Simulation summary

Within LAK on r2SCAN geometries, an O atom (bonded to 1 In, 1 Ga and 2 Zn; 3.82 Å from the defect) at interstitial H (charge -1; as H on metal; nearest metals In at 1.8 Å, In at 2.0 Å, In at 3.3 Å, Zn at 3.4 Å and Ga at 3.4 Å) in amorphous InGaZnO4 of low density (5.53 g/cm³) (remark: such values missed their lab check; a learned potential made the glass; usually not the lowest form at this charge; the sign means little, as η is near 1) is found to have a quadrupole coupling C_Q of ¹⁷O of -2.58 MHz.